With r²SCAN+rVV10 shifted to the HSE06 gap, we obtain for K2SeBr6 (P4/mnc) a refractive index at 589 nm (across c) of 2.64 and a refractive index at 589 nm (along c) of 2.59. Calculations on Tl2SrNpBr8 (P2/m) with r²SCAN+rVV10 shifted to the HSE06 gap yield a refractive index at 589 nm (at 39° from c) of 2.04, a refractive index at 589 nm (along b) of 2.09 and a refractive index at 589 nm (at 43° from a) of 2.40. Calculations on C15H13Cl2NOS (P-1) with r²SCAN+rVV10 shifted to the HSE06 gap yield a refractive index at 589 nm (at 36° from b) of 1.59, a refractive index at 589 nm (at 24° from a) of 2.04 and a refractive index at 589 nm (at 30° from c) of 3.34. With r²SCAN+U shifted to the HSE06 gap, we obtain for LiCoPdO4 (Imma) a refractive index at 589 nm (along a) of 2.61, a refractive index at 589 nm (along b) of 2.75 and a refractive index at 589 nm (along c) of 2.76. Calculations on Mn3GeI8 (R-3m) with r²SCAN+U+rVV10 shifted to the HSE06 gap yield a refractive index at 589 nm (across c) of 2.50 and a refractive index at 589 nm (along c) of 2.39. Calculations on RaGdCuS3 (Cmcm) with r²SCAN shifted to the HSE06 gap yield a refractive index at 589 nm (along a) of 2.58, a refractive index at 589 nm (along b) of 2.47 and a refractive index at 589 nm (along c) of 2.59. With r²SCAN shifted to the HSE06 gap, we obtain for TlCuPS3 (P21/c) a refractive index at 589 nm (along b) of 2.64, a refractive index at 589 nm (at 53° from a) of 2.67 and a refractive index at 589 nm (at 12° from c) of 2.78. With r²SCAN+U shifted to the HSE06 gap, we obtain for KCe(CO3)2 (C2/c) a refractive index at 589 nm (at 26° from c) of 1.54, a refractive index at 589 nm (at 48° from a) of 1.66 and a refractive index at 589 nm (along b) of 1.66.